Computed values

Task: estimate the hybrid DFT (HSE06) result for ScRhAs in P-62m.
Answer: mean density of states in a window of roughly ±0.2 eV centred on EF 0.486 states/eV per atom

Task: estimate the hybrid DFT (HSE06) result for the (001) surface of Nb3WMo2 in Imma (13.6 Å film).
Answer: mean density of states in a window of roughly ±0.2 eV centred on EF 0.715 states/eV per atom

Task: estimate the BEEF-vdW result for the (11-20) surface of CoAg3Cu2 in P3m1 (4.1-Å-thick slab) (remark: doubtful).
Answer: mean density of states in a window of roughly ±0.2 eV centred on EF 0.520 states/eV per atom

Task: estimate the hybrid DFT (HSE06) result for V5Pt4Ni in P4/mmm.
Answer: mean density of states in a window of roughly ±0.2 eV centred on EF 0.553 states/eV per atom

Task: estimate the hybrid DFT (HSE06) result for the (001) surface of AuAgSn2 in P21/m (21.1 Å film) (remark: doubtful).
Answer: mean density of states in a window of roughly ±0.2 eV centred on EF 0.325 states/eV per atom

Task: estimate the DFT (LDA) result for the (110) surface of MoNiCu2 in P4mm (3.7-Å-thick slab).
Answer: mean density of states in a window of roughly ±0.2 eV centred on EF 0.677 states/eV per atom

Task: estimate the hybrid DFT (HSE06) result for the (100) surface of Ta2RuSi2 in C2/m (8.6-Å-thick slab).
Answer: mean density of states in a window of roughly ±0.2 eV centred on EF 0.556 states/eV per atom

Q: What does DFT-PBEsol give for the (010) surface of MnFe4Ni in Amm2 (4.2 Å film) (remark: doubtful)?
A: The mean density of states in a window of roughly ±0.2 eV centred on EF is 0.899 states/eV per atom, the near-EF spin polarization is -29.37 % and the max. atomic spin moment ms is 3.732 μB.

Q: What does HISS give for the (111) surface of Ti2Rh6B in Fm-3m (9.0-Å-thick slab)?
A: The mean density of states in a window of roughly ±0.2 eV centred on EF is 0.721 states/eV per atom.

Task: estimate the DFT-PBEsol result for the (11-20) surface of Mg3Hf2 in R-3m (7.9-Å-thick slab) (remark: doubtful).
Answer: mean density of states in a window of roughly ±0.2 eV centred on EF 0.895 states/eV per atom

Q: What does vdW-DF3-opt1 give for V3C2 in Cmcm?
A: The mean density of states in a window of roughly ±0.2 eV centred on EF is 0.486 states/eV per atom.

Task: estimate the DFT-PBEsol result for the (110) surface of Zr5TiZn4 in P4/mmm (9.2 Å film).
Answer: mean density of states in a window of roughly ±0.2 eV centred on EF 1.011 states/eV per atom

Task: estimate the DFT-PBEsol result for the (110) surface of ThAu2In in Fm-3m (7.5-Å-thick slab) (remark: doubtful).
Answer: mean density of states in a window of roughly ±0.2 eV centred on EF 0.698 states/eV per atom

Q: What does rMS-RPBEl give for Mg4ScRh5 in P4/mmm (remark: doubtful)?
A: The mean density of states in a window of roughly ±0.2 eV centred on EF is 0.512 states/eV per atom.

Task: estimate the DFT (r2SCAN) result for the (001) surface of Ta5NbMo6 in Immm (20.3-Å-thick slab).
Answer: mean density of states in a window of roughly ±0.2 eV centred on EF 0.718 states/eV per atom

Task: estimate the DFT (LDA) result for the (110) surface of Ba5Ga in P4/mmm (8.8-Å-thick slab).
Answer: mean density of states in a window of roughly ±0.2 eV centred on EF 1.091 states/eV per atom

Task: estimate the r²SCAN+SOC result for the (110) surface of ScHfRhZn in P4mm (9.1-Å-thick slab).
Answer: mean density of states in a window of roughly ±0.2 eV centred on EF 0.658 states/eV per atom

Q: What does DFT (r2SCAN) give for the (11-20) surface of TiTa2WN4 in P3m1 (5.8-Å-thick slab)?
A: The mean density of states in a window of roughly ±0.2 eV centred on EF is 0.620 states/eV per atom.

Q: What does HSE12s give for the (010) surface of Nb5Cr in Cmmm (13.4-Å-thick slab)?
A: The mean density of states in a window of roughly ±0.2 eV centred on EF is 0.936 states/eV per atom.

Q: What does DFT (r2SCAN) give for the (110) surface of β-W (8.0-Å-thick slab)?
A: The mean density of states in a window of roughly ±0.2 eV centred on EF is 0.996 states/eV per atom.

Task: estimate the MS0 result for the (001) surface of tetragonal YC2 in I4/mmm (6.1 Å film).
Answer: mean density of states in a window of roughly ±0.2 eV centred on EF 0.283 states/eV per atom

Q: What does optPBE-vdW give for the (010) surface of Ca3PdNi in P21/m (6.2-Å-thick slab)?
A: The mean density of states in a window of roughly ±0.2 eV centred on EF is 0.450 states/eV per atom.

Q: What does DFT-PBEsol give for the (101) surface of YCu4Zn2 in I4/mmm (3.9-Å-thick slab)?
A: The mean density of states in a window of roughly ±0.2 eV centred on EF is 0.585 states/eV per atom.

Task: estimate the DFT (r2SCAN) result for a (0001)-cut slab of Ir3Rh (t ≈ 11 Å, outermost Ir atoms replaced with Cu).
Answer: mean density of states in a window of roughly ±0.2 eV centred on EF 1.076 states/eV per atom

Q: What does DFT-PBEsol give for a (001)-cut slab of Au3In (approximately 10 Å thick) (remark: doubtful)?
A: The mean density of states in a window of roughly ±0.2 eV centred on EF is 0.365 states/eV per atom.

Q: What does DFT-PBEsol give for the (010) surface of La2Cu2O5 in Pbam (10.4 Å film)?
A: The mean density of states in a window of roughly ±0.2 eV centred on EF is 0.328 states/eV per atom.

Task: estimate the hybrid DFT (HSE06) result for Sr4Ca3Zn2 in C2/m.
Answer: mean density of states in a window of roughly ±0.2 eV centred on EF 0.913 states/eV per atom

Q: What does DFT (r2SCAN) give for the (001) surface of Cu2InSn in Pmmn (7.1-Å-thick slab) (remark: doubtful)?
A: The mean density of states in a window of roughly ±0.2 eV centred on EF is 0.360 states/eV per atom.

Task: estimate the hybrid DFT (HSE06) result for the (010) surface of TiTa5 in P21/m (9.2 Å film).
Answer: mean density of states in a window of roughly ±0.2 eV centred on EF 1.027 states/eV per atom

Task: estimate the hybrid DFT (HSE06) result for the (001) surface of Cu7GaAl4 in P-1 (6.3-Å-thick slab) (remark: doubtful).
Answer: mean density of states in a window of roughly ±0.2 eV centred on EF 0.294 states/eV per atom

Task: estimate the DFT-PBEsol result for CaMnSb2 in P4/nmm (remark: not the ground state).
Answer: mean density of states in a window of roughly ±0.2 eV centred on EF 0.647 states/eV per atom, near-EF spin polarization -6.50 % and max. atomic spin moment ms 3.138 μB

Task: estimate the DFT (r2SCAN) result for Mo2CrRuN4 in P3m1.
Answer: mean density of states in a window of roughly ±0.2 eV centred on EF 0.612 states/eV per atom